Simulation summary

According to PBE, cubic TlMnLaMoO6 (F-43m, cubic) (on the lattice of TlMgLaMoO6) has a density of states within about 0.2 eV of the Fermi level of 0.374 states/eV per atom, a spin polarisation near the Fermi level of -1.27 % and a largest spin moment on one atom of 3.573 μB.

At the optB88-vdW level, monoclinic Pd3Co5Si8 (Cm, monoclinic) shows a density of states within about 0.4 eV of the Fermi level of 0.345 states/eV per atom.

According to SCAN, tetragonal PbAl2TiO6 (P4/mmm, tetragonal) (on the lattice of PbAl2HfO6) (remark: doubtful) has a hole mass (harmonic mean over directions) of 0.411 m_e.

At the EAM (force field) level, cubic MoW3 (Fm-3m, cubic) (+2% biaxial strain in the (001) plane) shows an energy relative to the unstrained cell of 20.92 meV/atom and a mean in-plane stress, positive in tension of 10.28 GPa.

At the PBEsol level, trigonal InGaAlAs3 (P3m1, trigonal) shows a bulk modulus of 64 GPa.

At the PBE+U level, orthorhombic LiMn2O4 (lithium manganese(III,IV) oxide) (Imma, orthorhombic) shows a largest spin moment on one atom of 3.890 μB.

According to PBE+D3(BJ), tetragonal PrBiSe2Cl2 (P4mm, tetragonal) has a largest spin moment on one atom of 1.917 μB.

According to PET-OMat-S (machine-learned potential), cubic Si3Ge5 (P-43m, cubic) has a volume of 22.4 Å³/atom.

At the GW (G0W0 from PBE) level, rock salt silver monochloride (-3% biaxial strain in the (111) plane) shows a computed band gap of 2.30 eV. Experimentally, unstrained AgCl (Fm-3m) has a band gap of 3.2 eV (indirect).

According to WC, trigonal CdMnS2 (P3m1, trigonal) (remark: not the ground state; doubtful: it includes the strain energy of another functional's geometry) has an energy relative to the Cm structure of 12.89 meV/atom.

According to EAM (force field), D022 TaAl3 (I4/mmm) has a lowest optical phonon at the zone centre (negative if imaginary) of 111.5 cm⁻¹.

At the HSE06 level, monoclinic AlCl3 (aluminium trichloride) (C2/m, monoclinic) (+0.75% biaxial strain in the (001) plane) shows a computed band gap of 6.59 eV.